DFT results

revTPSS run on BaSrScTiO₆ [No. 216] finished: electronic density of states near the Fermi level (within about 0.2 eV) = 0.595 states/eV per atom
DFT (LDA) run on Fe3Zn [Fm-3m] finished: electronic density of states near the Fermi level (within about 0.2 eV) = 1.149 states/eV per atom, Fermi-surface average of vF = 1.732 10⁵ m/s, spin polarisation in the vicinity of the Fermi level = -52.49 %, highest spin moment of any atom = 2.205 μ_B
DFT (LDA) run on MnNF [Pmn21] finished: electronic density of states near the Fermi level (within about 0.2 eV) = 0.514 states/eV per atom, highest spin moment of any atom = 1.826 μ_B
DFT-PBEsol run on MnIr2Al3 [P4/mmm] finished: electronic density of states near the Fermi level (within about 0.2 eV) = 0.450 states/eV per atom, spin polarisation in the vicinity of the Fermi level = -72.30 %, highest spin moment of any atom = 1.590 μ_B
DFT-HSE06 run on L12 TiPd3 [Pm-3m], +1.2% biaxial strain in the (111) plane (remark: doubtful: the average over energy may be far from the value at the Fermi level itself, and can even change the other way) finished: electronic density of states near the Fermi level (within about 0.2 eV) = 0.314 states/eV per atom, Fermi-surface average of vF = 3.095 10⁵ m/s
rMS-RPBEl run on La₂V₂Si₃ (lanthanum vanadium silicide) [No. 12] finished: electronic density of states near the Fermi level (within about 0.2 eV) = 0.827 states/eV per atom
rSCAN run on intermetallic Ti₂Rh [No. 139] finished: electronic density of states near the Fermi level (within about 0.2 eV) = 0.435 states/eV per atom, Fermi-surface average of vF = 4.338 10⁵ m/s
PBEsol+SOC run on intermetallic PtNi₂CuAl₄ [No. 99] finished: electronic density of states near the Fermi level (within about 0.2 eV) = 0.329 states/eV per atom
DFT-PBEsol run on Cr₂Co₂C (chromium cobalt carbide) [No. 166] finished: electronic density of states near the Fermi level (within about 0.2 eV) = 1.261 states/eV per atom, spin polarisation in the vicinity of the Fermi level = -16.42 %, highest spin moment of any atom = 1.335 μ_B
r2SCAN+SOC run on intermetallic Sc₃Pd₂Al₃Ga [No. 174] finished: electronic density of states near the Fermi level (within about 0.2 eV) = 0.546 states/eV per atom
DFT-r2SCAN run on intermetallic ReAu₃Cu [No. 15], -3% biaxial strain in the (100) plane (remark: doubtful: the cells may differ in a second way, such as a distortion that only some of them made, so their differences needn't come from the stated change) finished: electronic density of states near the Fermi level (within about 0.2 eV) = 0.467 states/eV per atom, spin polarisation in the vicinity of the Fermi level = 22.38 %, highest spin moment of any atom = 1.776 μ_B
r2SCAN-L run on intermetallic Hf₄RhCu [No. 65] finished: electronic density of states near the Fermi level (within about 0.2 eV) = 0.581 states/eV per atom
OFR2 run on intermetallic TaCu₂ [No. 227] finished: electronic density of states near the Fermi level (within about 0.2 eV) = 1.773 states/eV per atom
GAM run on intermetallic Ti₇In [No. 65], at 3 GPa finished: electronic density of states near the Fermi level (within about 0.2 eV) = 1.335 states/eV per atom
DFT-r2SCAN run on Ta2Zn [Fmmm], +2% uniaxial strain along [010], other dimensions held finished: electronic density of states near the Fermi level (within about 0.2 eV) = 0.698 states/eV per atom, Fermi-surface average of vF = 4.593 10⁵ m/s, energy relative to the unstrained structure = 5.749 meV atom⁻¹, σ (uniaxial, tension positive) = 5.328 GPa
DFT-PBEsol run on beta-molybdenum digermanide, +2.4% biaxial strain in the (100) plane, other dimensions held finished: electronic density of states near the Fermi level (within about 0.2 eV) = 0.292 states/eV per atom, Fermi-surface average of vF = 3.925 10⁵ m/s, energy relative to the unstrained structure = 20.72 meV atom⁻¹, direction-averaged in-plane stress σip (positive for tension) = 9.067 GPa
LAK run on tetragonal chromium monoboride, at 15 GPa finished: electronic density of states near the Fermi level (within about 0.2 eV) = 0.451 states/eV per atom
rev-vdW-DF2 run on silicon telluride (Si₂Te₃) [No. 162], +0.75% shear strain between [1-100] and [11-20] finished: electronic density of states near the Fermi level (within about 0.2 eV) = 0.356 states/eV per atom, energy relative to the unstrained structure = 0.129 meV atom⁻¹, shear stress σs = 0.185 GPa
DFT-r2SCAN run on intermetallic Zn₃PdGa₃Sn₂ [No. 189] (remark: doubtful: it relaxed to a cell whose proportions differ from the given one's by over 8%) finished: electronic density of states near the Fermi level (within about 0.2 eV) = 0.375 states/eV per atom
DFT-r2SCAN run on gamma-titanium aluminide [No. 123], +0.75% uniaxial strain along [110] finished: electronic density of states near the Fermi level (within about 0.2 eV) = 0.808 states/eV per atom, Fermi-surface average of vF = 4.038 10⁵ m/s, energy relative to the unstrained structure = 0.332 meV atom⁻¹, σ (uniaxial, tension positive) = 1.093 GPa
DFT-PBEsol run on Ta3ZnN [Cmcm], at 2 GPa finished: electronic density of states near the Fermi level (within about 0.2 eV) = 0.398 states/eV per atom
rev-vdW-DF2 run on GaBSb₂ [No. 39] finished: electronic density of states near the Fermi level (within about 0.2 eV) = 0.349 states/eV per atom
TM run on intermetallic Sc₄RuIr [No. 97], at 4 GPa finished: electronic density of states near the Fermi level (within about 0.2 eV) = 0.935 states/eV per atom
MS0 run on Ta2CrS6 [P-31m] finished: electronic density of states near the Fermi level (within about 0.2 eV) = 0.233 states/eV per atom, spin polarisation in the vicinity of the Fermi level = -89.48 %, highest spin moment of any atom = 2.582 μ_B
DFT-HSE06 run on intermetallic RhSn₂ [No. 140], +2% biaxial strain in the (001) plane finished: electronic density of states near the Fermi level (within about 0.2 eV) = 0.240 states/eV per atom
vdW-DF3-opt1 run on CaAg₂GeS₄ [No. 121], -1% uniaxial strain along [001] finished: electronic density of states near the Fermi level (within about 0.2 eV) = 0.016 states/eV per atom
TM run on Sc₂STe₂ [No. 166] finished: electronic density of states near the Fermi level (within about 0.2 eV) = 0.088 states/eV per atom
DFT-PBEsol run on YAu3Si2 [P6/mmm] finished: electronic density of states near the Fermi level (within about 0.2 eV) = 0.424 states/eV per atom
DFT-r2SCAN run on ZrTiPd₂Si₄ (zirconium titanium palladium silicide) [No. 6], +0.75% biaxial strain in the (001) plane finished: electronic density of states near the Fermi level (within about 0.2 eV) = 0.377 states/eV per atom, energy relative to the unstrained structure = 0.943 meV atom⁻¹, direction-averaged in-plane stress σip (positive for tension) = 1.321 GPa
rev-vdW-DF2 run on LaZnGe [P63/mmc] finished: electronic density of states near the Fermi level (within about 0.2 eV) = 0.700 states/eV per atom, shear modulus (VRH average) = 52.76 GPa, Young's modulus (Voigt–Reuss–Hill average) = 127.2 GPa, c11 = 155.3 GPa, c12 = 39.56 GPa, c13 = 40.65 GPa
BEEF-vdW run on CaPtAl₄Ge₂ (calcium platinum aluminum germanide) [No. 166] finished: electronic density of states near the Fermi level (within about 0.2 eV) = 0.304 states/eV per atom
r2SCAN+rVV10 run on intermetallic Ag₂Cu₇ [No. 162], on the lattice of Ni2Cu7 finished: electronic density of states near the Fermi level (within about 0.2 eV) = 0.244 states/eV per atom